DFT results

hybrid DFT (HSE06) gives an interstitial H2 in amorphous InGaZnO_x (In:Ga:Zn = 4:1:1) (void-adjacent sites (mean), Fermi energy at the CB minimum, w.r.t. H2 gas) (remark: a learned potential made the glass; not checked against measurements) a defect formation energy for undissociated H2 at charge 0 of 0.26 eV.
rev-vdW-DF2 gives AlClF adsorbed on the Al/Ni termination of NiAl(110) (remark: this method missed its lab check) a reaction energy to form it from solid aluminum and gaseous HCl, HF and H2 of -3.72 eV.
RPBE//rev-vdW-DF2 predicts that dmap adsorbed on Al-terminated θ-CuAl2(001) precovered with 2.7 dmap per nm² (1.83 nm² cell, dmap: 1-dimethylamino-2-propoxide) (remark: the same calculation in rev-vdW-DF2 missed its lab check on clean surfaces; the surface itself rearranges; the layer rearranges into a higher form than its reference, and a lower one may exist; the search may have missed a lower arrangement of the layer) has an energy of formation from CH4(g), H2O(g), NH3(g) and H2(g) of 7.07 eV.
optB88-vdW//rev-vdW-DF2 gives CCHCHCHCHCO/Rh(111) (remark: the same calculation in rev-vdW-DF2 missed its lab check) a formation energy relative to CH4(g), H2O(g) and H2(g) of 5.69 eV.
hybrid DFT (HSE06) gives an O vacancy holding one H in amorphous InGaZnO4 (mean over 3 sites with 2 In + 1 Ga + 1 Zn around the site, Fermi level at the conduction band minimum, against ½O2 and ½H2) (remark: a learned potential made the glass; not checked against measurements; some of its traps are shallow in r2SCAN, and may ionise in a larger cell) an energy required to form the defect in charge state -1 of 4.47 eV.
r2SCAN+rVV10//rev-vdW-DF2 gives CH3C(C)CH2 adsorbed on the Al-terminated Al3Ti(110) surface (remark: the same calculation in rev-vdW-DF2 missed its lab check) an E_f (vs. CH4(g), H2(g)) of 4.34 eV.
RPBE//rev-vdW-DF2 gives CH3C(C)C/Ni(111) (remark: the same calculation in rev-vdW-DF2 missed its lab check) an E_f (vs. CH4(g), H2(g)) of 5.92 eV.
HISS gives F on O's site in amorphous In-Ga-Zn oxide (In:Ga:Zn = 2:3:1) (at an O site originally bonded to Ga at 1.87 Å, In at 2.12 Å, In at 2.14 Å, Fermi level at the conduction band minimum, against ½F2 and ½O2) (remark: a learned potential made the glass; not checked against measurements; one site in one model; includes a lasting rearrangement of the glass) an energy required to form the defect in charge state -1 of -0.78 eV.
optB88-vdW//rev-vdW-DF2 predicts that CH3N(CH2)CH2CH2N(CH3)CH3 adsorbed on Co/Si-terminated CoSi(100) (remark: the same calculation in rev-vdW-DF2 missed its lab check) has a formation energy relative to CH4(g), NH3(g) and H2(g) of 4.10 eV.
r2SCAN+rVV10//rev-vdW-DF2 predicts that Ru(CH3)Cl3/Ru(0001) (remark: the same calculation in rev-vdW-DF2 missed its lab check) has a reaction energy to form it from solid ruthenium and gaseous CH4, HCl and H2 of -3.20 eV.
rev-vdW-DF2 gives cyclo[CH(SiH)CHCHCHCH] on Si-terminated IrSi(011) (axes b < a < c) (remark: this method missed its lab check) a formation energy relative to SiH4(g), CH4(g) and H2(g) of 3.55 eV.
HSE06 (relaxed in HSE06) predicts that F on O's site in amorphous Ga-Zn oxide (Ga:Zn = 1:5) (at an O site originally bonded to Zn at 1.90 Å, Zn at 1.95 Å, Zn at 1.99 Å, Zn at 2.06 Å, Fermi level at the conduction band minimum, against ½F2 and ½O2) (remark: a learned potential made the glass; not checked against measurements; one site in one model; includes a lasting rearrangement of the glass) has an energy required to form the defect in charge state -1 of 0.35 eV.
r2SCAN+rVV10//rev-vdW-DF2 gives cyclo[CCHCHCHCH] on Si-terminated tetragonal MoSi2(112) (remark: the same calculation in rev-vdW-DF2 missed its lab check) an E_f (vs. CH4(g), H2(g)) of 6.11 eV.
DFT (PBEsol) predicts that the W adatom on the bcc W(310) surface (extended 156-site supercell, bulk-truncated surface) (remark: not checked against measurements) has a formation energy relative to the bulk of 0.29 eV.
hybrid DFT (HSE06) predicts that interstitial H atom in the vicinity of the a-Al2O3/a-SiO2 interface (3.5 Å from interface 2 in a-SiO2, bonded to 1 O for q = +1 and to 2 Al for q = -1, EF at the VBM of a-Al2O3, relative to H2 molecules) (remark: one site in one model; its depth differs with its charge; not checked against measurements) has a formation energy of the -1 charge state of 4.55 eV.
DFT (r2SCAN) predicts that one added water molecule (whole or as two hydroxyls) in amorphous In-Ga oxide (In:Ga = 2:1) (at a site beside a void where it rests at charge 0 as two hydroxyls, with O bonded to In at 2.16 Å, In at 2.20 Å, In at 2.46 Å, and O bonded to Ga at 2.07 Å, Ga at 2.09 Å, In at 2.38 Å, Fermi level at the conduction band minimum, against water vapour) (remark: a learned potential made the glass; not checked against measurements, and a related check on crystals missed; without dispersion; one site in one model) has an energy required to form the defect in charge state 0 of -1.59 eV.
DD-PBE0 gives amorphous indium gallium zinc oxide (In:Ga:Zn = 5:1:6 in atomic ratio) with interstitial chlorine (at a site where it rests at charge -1 as a chloride ion, with Cl bonded to Zn at 2.42 Å, Ga at 2.69 Å, Zn at 2.75 Å, In at 2.85 Å, Fermi level at the conduction band minimum, against ½Cl2) (remark: a learned potential made the glass; not checked against measurements; one site in one model) an energy required to form the defect in charge state -1 of -1.19 eV.
rev-vdW-DF2 gives CCCCC adsorbed on the Si-terminated CoSi2(111) surface (remark: this method missed its lab check; the surface itself rearranges) an E_f (vs. CH4(g), H2(g)) of 9.69 eV.
RPBE//rev-vdW-DF2 gives SiHN(C(CH3)(NCH(CH3)2))(CH(CH3)2) adsorbed on Ni-terminated δ-Ni2Si(100) (axes b < a < c) (remark: the same calculation in rev-vdW-DF2 missed its lab check) an energy of formation from CH4(g), NH3(g), SiH4(g) and H2(g) of 7.60 eV.
HISS predicts that fluorine interstitial defect in a-Ga-Zn-O, Ga/Zn = 1/2 (site of a twofold-coordinated fluoride anion at charge -1, F–Zn distances of 2.03 and 2.16 Å, Fermi energy at the conduction band edge, with respect to ½F2) (remark: a learned potential made the glass; not checked against measurements; one site in one model) has an energy required to form the defect in charge state -1 of -3.77 eV.
optB88-vdW//rev-vdW-DF2 gives CH3CHCH adsorbed on Ru/Si-terminated CsCl-type RuSi(110) (remark: the same calculation in rev-vdW-DF2 missed its lab check) an E_f (vs. CH4(g), H2(g)) of 2.41 eV.
RPBE on r2SCAN geometries predicts that a neutral carbon monovacancy (VC) in hexagonal tungsten carbide WC (P-6m2) (element-rich limits at μi = μi(pure element) or where a vacancy formation energy reaches zero, other compounds neglected) (remark: not checked against measurements) has a formation energy in the W-rich limit of 2.00 eV and a formation energy in the C-rich limit of 2.40 eV.
r2SCAN+rVV10//rev-vdW-DF2 predicts that NH2 on Mo(110) at an initial Cp coverage of 1.7 nm⁻² (A = 1.75 nm²) (remark: the same calculation in rev-vdW-DF2 missed its lab check on clean surfaces) has an E_f (vs. NH3(g), H2(g)) of -1.22 eV.
optB88-vdW//rev-vdW-DF2 gives C2 adsorbed on Sc/Si-terminated ScSi(010) (axes c < a < b) (remark: the same calculation in rev-vdW-DF2 missed its lab check) an E_f (vs. CH4(g), H2(g)) of 3.09 eV.